TaWSe$_4$ in Pm, no. 6 by r²SCAN+rVV10 → V$_{zz}$ at the Ta nucleus -16.6 ×10²¹ V/m², asymmetry parameter of the electric field gradient at Ta 0.15, magnitude of the Ta quadrupole coupling constant 1274 MHz, frequency of the uppermost Ta NQR line 272 MHz, V$_{zz}$ at the W nucleus -15.9 ×10²¹ V/m², asymmetry parameter of the electric field gradient at W 0.15
YScCSe in P-6m2, no. 187 by r2SCAN → V$_{zz}$ at the C nucleus 0.28 ×10²¹ V/m², asymmetry parameter of the electric field gradient at C 0.00
YAu3Ga2 in C2/m by r2SCAN → V$_{zz}$ at the Y nucleus 4.56 ×10²¹ V/m², asymmetry parameter of the electric field gradient at Y 0.18
CaAu$_4$As in F-43m, no. 216 by r2SCAN → V$_{zz}$ at the Ca nucleus 0.00 ×10²¹ V/m², V$_{zz}$ at the As nucleus 0.00 ×10²¹ V/m²
In2Rh3O8 in C2/m by r2SCAN → V$_{zz}$ at the In nucleus -6.93 ×10²¹ V/m², asymmetry parameter of the electric field gradient at In 0.58, magnitude of the In quadrupole coupling constant 129 MHz, frequency of the uppermost In NQR line 21.0 MHz
K$_2$SrP$_4$O$_{12}$ in I-4, no. 82 by r2SCAN → V$_{zz}$ at the K nucleus -2.16 ×10²¹ V/m², asymmetry parameter of the electric field gradient at K 0.16, magnitude of the K quadrupole coupling constant 3.15 MHz, frequency of the uppermost K NQR line 1.58 MHz, V$_{zz}$ at the Sr nucleus 0.28 ×10²¹ V/m², asymmetry parameter of the electric field gradient at Sr 0.00
K$_2$CaMgSb$_2$ in P-4m2, no. 115 by r²SCAN+rVV10 → V$_{zz}$ at the Sb nucleus -17.9 ×10²¹ V/m², asymmetry parameter of the electric field gradient at Sb 0.64, magnitude of the Sb quadrupole coupling constant 235 MHz, frequency of the uppermost Sb NQR line 65.9 MHz
SrAu$_5$Ge$_2$ in Immm, no. 71 by r2SCAN → V$_{zz}$ at the Sr nucleus 2.96 ×10²¹ V/m², asymmetry parameter of the electric field gradient at Sr 0.41, magnitude of the Sr quadrupole coupling constant 21.9 MHz, frequency of the uppermost Sr NQR line 3.59 MHz, V$_{zz}$ at the Ge nucleus 8.46 ×10²¹ V/m², asymmetry parameter of the electric field gradient at Ge 0.53
YMgIr in Pnma, no. 62 by r2SCAN → V$_{zz}$ at the Y nucleus 3.59 ×10²¹ V/m², asymmetry parameter of the electric field gradient at Y 0.09, V$_{zz}$ at the Mg nucleus -0.71 ×10²¹ V/m², asymmetry parameter of the electric field gradient at Mg 0.17, magnitude of the Mg quadrupole coupling constant 3.40 MHz, frequency of the uppermost Mg NQR line 1.01 MHz
RaMg2(AsO4)2 in R-3 by r2SCAN → V$_{zz}$ at the As nucleus -6.16 ×10²¹ V/m², asymmetry parameter of the electric field gradient at As 0.00, magnitude of the As quadrupole coupling constant 46.3 MHz, frequency of the uppermost As NQR line 23.1 MHz
CmCoH$_6$ in R-3m, no. 166 by r2SCAN → V$_{zz}$ at the Co nucleus -1.36 ×10²¹ V/m², asymmetry parameter of the electric field gradient at Co 0.00, magnitude of the Co quadrupole coupling constant 13.8 MHz, frequency of the uppermost Co NQR line 2.96 MHz, V$_{zz}$ at the H nucleus 1.08 ×10²¹ V/m², asymmetry parameter of the electric field gradient at H 0.37
Ca$_2$Sb$_2$O$_7$ in Fd-3m, no. 227 by r2SCAN → V$_{zz}$ at the Ca nucleus -8.69 ×10²¹ V/m², asymmetry parameter of the electric field gradient at Ca 0.00, magnitude of the Ca quadrupole coupling constant 8.57 MHz, frequency of the uppermost Ca NQR line 1.84 MHz, V$_{zz}$ at the Sb nucleus -0.99 ×10²¹ V/m², asymmetry parameter of the electric field gradient at Sb 0.00
yttrium manganese silicide (YMn₂Si₃) in Cmcm by r2SCAN → V$_{zz}$ at the Y nucleus -2.77 ×10²¹ V/m², asymmetry parameter of the electric field gradient at Y 0.32, V$_{zz}$ at the Mn nucleus -4.39 ×10²¹ V/m², asymmetry parameter of the electric field gradient at Mn 0.03, magnitude of the Mn quadrupole coupling constant 35.0 MHz, frequency of the uppermost Mn NQR line 10.5 MHz
KSi$_2$O$_4$(OH) in C2/m, no. 12 by r2SCAN → V$_{zz}$ at the H nucleus 0.97 ×10²¹ V/m², asymmetry parameter of the electric field gradient at H 0.08, magnitude of the H quadrupole coupling constant 0.067 MHz, frequency of the uppermost H NQR line 0.052 MHz
Zr$_8$Sb in I4/mmm, no. 139 by r2SCAN → V$_{zz}$ at the Sb nucleus -3.48 ×10²¹ V/m², asymmetry parameter of the electric field gradient at Sb 0.00, magnitude of the Sb quadrupole coupling constant 45.6 MHz, frequency of the uppermost Sb NQR line 13.7 MHz
PdRh2Se4 in C2/m by r2SCAN → V$_{zz}$ at the Rh nucleus 1.86 ×10²¹ V/m², asymmetry parameter of the electric field gradient at Rh 0.61